Computed values

With rVV10, we obtain for Sn2GeSSe5 (P3m1) an arithmetic mean of the Voigt and Reuss shear moduli of 14.05 GPa, a Young's modulus (Voigt–Reuss–Hill average) of 37.32 GPa, an elastic stiffness coefficient c11 of 87.86 GPa, an elastic stiffness coefficient c12 of 34.37 GPa, an elastic stiffness coefficient c13 of 24.67 GPa and an elastic stiffness coefficient c33 of 31.98 GPa.

Calculations on Ga3Al3P4Sb2 (P3m1) with PBEsol+SOC yield an arithmetic mean of the Voigt and Reuss shear moduli of 37.44 GPa, a Young's modulus (Voigt–Reuss–Hill average) of 95.05 GPa, an elastic stiffness coefficient c11 of 121.7 GPa, an elastic stiffness coefficient c12 of 44.99 GPa, an elastic stiffness coefficient c13 of 35.66 GPa and an elastic stiffness coefficient c33 of 143.0 GPa.

Calculations on Ti3Fe4 intermetallic (I4/mmm) with MACE-MPA-0 (machine-learned potential) yield an arithmetic mean of the Voigt and Reuss shear moduli of 66.09 GPa, a Young's modulus (Voigt–Reuss–Hill average) of 171.1 GPa, an elastic stiffness coefficient c11 of 231.3 GPa, an elastic stiffness coefficient c12 of 117.3 GPa, an elastic stiffness coefficient c13 of 97.76 GPa and an elastic stiffness coefficient c33 of 178.1 GPa.

Calculations on CaYB2Se6 (R-3) with SevenNet-0 (machine-learned potential) yield an arithmetic mean of the Voigt and Reuss shear moduli of 9.84 GPa, a Young's modulus (Voigt–Reuss–Hill average) of 27.08 GPa, an elastic stiffness coefficient c11 of 51.77 GPa, an elastic stiffness coefficient c12 of 33.06 GPa, an elastic stiffness coefficient c13 of 28.52 GPa and an elastic stiffness coefficient c33 of 45.59 GPa.

With PET-OMat-S (machine-learned potential), we obtain for Ru3Ir2PdNi6 intermetallic (Pmm2) an arithmetic mean of the Voigt and Reuss shear moduli of 99.94 GPa, a Young's modulus (Voigt–Reuss–Hill average) of 261.8 GPa, a ν (Hill average) of 0.310, a vL (polycrystal) of 5.376 km s⁻¹, a S-wave velocity of the polycrystalline material of 2.822 km s⁻¹ and a Debye temperature from elastic constants of 403.4 K.

Calculations on Zn2HgS2Te (Cm) with PET-MAD-S 1.6 (machine-learned potential) yield an arithmetic mean of the Voigt and Reuss shear moduli of 22.74 GPa, a Young's modulus (Voigt–Reuss–Hill average) of 60.26 GPa, a ν (Hill average) of 0.325, a vL (polycrystal) of 3.839 km s⁻¹, a S-wave velocity of the polycrystalline material of 1.956 km s⁻¹ and a Debye temperature from elastic constants of 225.1 K.

With hybrid DFT (HSE06), we obtain for Pd3Au2Sn3 intermetallic (R-3m) an arithmetic mean of the Voigt and Reuss shear moduli of 21.15 GPa, a Young's modulus (Voigt–Reuss–Hill average) of 59.60 GPa, an elastic stiffness coefficient c11 of 118.9 GPa, an elastic stiffness coefficient c12 of 91.92 GPa, an elastic stiffness coefficient c13 of 98.24 GPa and an elastic stiffness coefficient c33 of 196.5 GPa.

With PET-MAD-S 1.6 (machine-learned potential), we obtain for Cd3Sn3S4Se2 (C2/m) an arithmetic mean of the Voigt and Reuss shear moduli of 24.87 GPa, a Young's modulus (Voigt–Reuss–Hill average) of 65.07 GPa, a ν (Hill average) of 0.308, a vL (polycrystal) of 3.928 km s⁻¹, a S-wave velocity of the polycrystalline material of 2.069 km s⁻¹ and a Debye temperature from elastic constants of 241.0 K.

Calculations on cesium vanadium chloride (CsVCl6) (F-43m) with PET-OMat-S (machine-learned potential) yield an arithmetic mean of the Voigt and Reuss shear moduli of 1.28 GPa, a Young's modulus (Voigt–Reuss–Hill average) of 3.51 GPa, an elastic stiffness coefficient c11 of 5.69 GPa, an elastic stiffness coefficient c12 of 4.11 GPa, an elastic stiffness coefficient c44 of 1.76 GPa and a ν (Hill average) of 0.374.

With PET-OMat-S+D3(BJ) (machine-learned potential), we obtain for SiSe2 (P-3m1) an arithmetic mean of the Voigt and Reuss shear moduli of 27.61 GPa, a Young's modulus (Voigt–Reuss–Hill average) of 70.40 GPa, an elastic stiffness coefficient c11 of 141.6 GPa, an elastic stiffness coefficient c12 of 38.02 GPa, an elastic stiffness coefficient c13 of 22.34 GPa and an elastic stiffness coefficient c33 of 62.38 GPa.

Calculations on Te2SbAsCl2 (Cm) (on the lattice of Te2BiAsCl2) with PET-MAD-S 1.6+D3(BJ) (machine-learned potential) yield an arithmetic mean of the Voigt and Reuss shear moduli of 11.09 GPa, a Young's modulus (Voigt–Reuss–Hill average) of 26.27 GPa and a ν (Hill average) of 0.184.

With DFT (PBEsol), we obtain for barium silver chromium telluride (BaAgCrTe3) (P21/m) (magnetic ordering: ferromagnetic) an arithmetic mean of the Voigt and Reuss shear moduli of 20.75 GPa, a Young's modulus (Voigt–Reuss–Hill average) of 53.25 GPa, a maximum local spin moment of 3.092 Bohr magnetons, a ν (Hill average) of 0.283, a vL (polycrystal) of 3.163 km s⁻¹ and a S-wave velocity of the polycrystalline material of 1.740 km s⁻¹.